{"formula": "Si", "sg": "Fd-3m, No. 227", "case": "ordered alloy formed by replacing 1 out of every 16 Si atoms with Ti, neutral Si15Ti cell of symmetry F-43m, in shear on (111) along [11-2], other stresses relaxed", "xc": "DFT-r2SCAN", "remark": "the structure may change to another form before the highest stress", "relative change in shear-plane spacing at 21% shear strain [%]": -0.2, "relative change in shear-plane spacing at 21.4% shear strain [%]": -0.4, "relative change in shear-plane spacing at 21.8% shear strain [%]": -0.6, "relative change in shear-plane spacing at 22.5% shear strain [%]": -0.5, "relative change in shear-plane spacing at 23.5% shear strain [%]": -0.7, "relative change in shear-plane spacing at 24.5% shear strain [%]": -0.9}